Computed values

Calculations on an O atom (bonded to 2 In and 1 Zn; 3.25 Å from the defect) at an O vacancy (charge 0; the missing O was bonded to 2 In, 1 Ga and 1 Zn; nearest metals Ga at 1.4 Å, In at 2.0 Å, Zn at 2.5 Å, In at 2.7 Å and Zn at 3.2 Å) in non-crystalline InGaZnO4 with HSE06 on r²SCAN geometries (remark: such values missed their lab check; a learned potential made the glass) yield a ¹⁷O quadrupole coupling constant (C_Q) of 6.01 MHz.